We ran LDA (VWN) on B<sub>2</sub>NP (P-4m2, #115) and found that its calculated direct gap E<sub>g</sub>,dir is 0.476 eV. We ran HSE06 on CdGaAsSe (R3m, #160) and found that its calculated direct gap E<sub>g</sub>,dir is 0.939 eV. We ran r2SCAN+D3(BJ) on AlGaZnO<sub>4</sub> (aluminum gallium zinc oxide) (R3m, #160) and found that its calculated direct gap E<sub>g</sub>,dir is 2.525 eV. When K4SeTe (R-3m) (on the lattice of Rb4SeTe) is calculated with DD-r2SCANH, the calculated direct gap E<sub>g</sub>,dir is 3.508 eV. When Ag2CdI4 (I-42m) (+1.2% biaxial strain in the (100) plane) is calculated with OFR2, the calculated direct gap E<sub>g</sub>,dir is 1.863 eV. When SnGeSiO<sub>6</sub> (P312, #149) is calculated with DD-r2SCANH, the calculated direct gap E<sub>g</sub>,dir is 5.662 eV. When Au<sub>2</sub>CdGeSe<sub>2</sub>Te<sub>2</sub> (C2, #5) is calculated with HSE06, the calculated direct gap E<sub>g</sub>,dir is 0.847 eV. When SrCuTeF (P4/nmm, #129) (+2.4% axial strain along [100] at fixed cross-section) is calculated with LDA, the calculated direct gap E<sub>g</sub>,dir is 1.217 eV. We ran HSE06 on Al<sub>4</sub>InNPAs<sub>3</sub> (Cm, #8) (fixed Al<sub>4</sub>GaNPAs<sub>3</sub> cell) and found that its calculated direct gap E<sub>g</sub>,dir is 1.656 eV. When Zn<sub>3</sub>Al<sub>2</sub>O<sub>6</sub> (zinc aluminum oxide) (R3m, #160) (fixed Zn<sub>3</sub>Ga<sub>2</sub>O<sub>6</sub> cell) is calculated with r2SCAN+rVV10, the calculated direct gap E<sub>g</sub>,dir is 2.128 eV. We ran HSE06+D3(BJ) on LuGaTe<sub>3</sub> (lutetium gallium telluride) (Cmc2<sub>1</sub>, #36) and found that its calculated direct gap E<sub>g</sub>,dir is 0.942 eV, its m<sub>h</sub>* (harmonic average over directions) is 0.287 m_0, its Hill-averaged shear modulus G<sub>H</sub> is 17.18 GPa, its Hill-averaged Young's modulus is 43.76 GPa and its ν (Hill average) is 0.274. We ran HSE06 on SrSn<sub>4</sub>Se<sub>5</sub> (strontium tin selenide) (Immm, #71) and found that its calculated direct gap E<sub>g</sub>,dir is 0.557 eV. We ran PBEsol0 on GeSi7 (P-4m2) (+4.5% biaxial strain in the (001) plane) (remark: doubtful) and found that its calculated direct gap E<sub>g</sub>,dir is 1.204 eV. When InGaSc<sub>4</sub>N<sub>6</sub> (indium gallium scandium nitride) (Cm, #8) is calculated with HSE06, the calculated direct gap E<sub>g</sub>,dir is 2.634 eV. As measured, unstrained GaN (wurtzite, P63mc) has a band gap of 3.42 eV. When wurtzite GaN (P63mc) (+3% biaxial strain in the (10-10) plane) is calculated with HSE06, the calculated direct gap E<sub>g</sub>,dir is 2.700 eV, the elastic strain energy is 25.21 meV atom⁻¹ and the mean biaxial stress (tension positive) is 11.38 GPa. In the lab, AlN (P63mc) shows a band gap of 6.0 eV (wurtzite, 300 K). We ran HSE06 on AlN (aluminum nitride) and found that its calculated direct gap E<sub>g</sub>,dir is 5.633 eV.